DFT results

crystal & system & method & remark & calculated band gap (counting any defect levels) [eV] \\
\hline
Si-doped tetragonal HfO2 (P42/nmc) with 6.25% of the cation sites substituted & in-plane lattice fixed to the polar phase's (001) plane at 0% biaxial strain, most stable orientation of this phase, one Hf30Si2O64 special quasirandom structure & HSE06 on r2SCAN+rVV10 geometries & not checked against measurements; the tetragonal cell is distorted, and is tetragonal only on average & 6.2 \\
wurtzite-type GaN with indium substituted on 33.3% of the cation sites & (0001) film, in-plane biaxial strain -3%, a single quasi-random Ga32In16N48 configuration & HSE06 on r2SCAN+rVV10 geometries & this method missed its lab check & 2.1 \\